DFT results

formula & symmetry & theory & ΔH$_f$ [eV atom⁻¹] \\
\hline
HfGeO$_4$ & I4$_1$/a, tetragonal & GGA-PBEsol & -2.67 \\